At the DFT (PBE) level, SnGeO4 (P21/c, #14) shows an average distance between Sn and its 6 nearest neighbours of 2.076 angstrom.
According to DFT (PBEsol), SnPbCr2O8 (Immm, #71) has an average distance between Sn and its 6 nearest neighbours of 2.067 angstrom.
According to PBE+D3(BJ), Nb2SnWS4Se4 (Pmm2, #25) has an average distance between Sn and its 6 nearest neighbours of 2.611 angstrom.
At the DFT (PBEsol) level, Al4SnSiO10 (Amm2) shows an average distance between Sn and its 6 nearest neighbours of 2.057 angstrom.
According to DFT (PBE), Hf2SnGeO8 (Immm) has an average distance between Sn and its 6 nearest neighbours of 2.094 angstrom.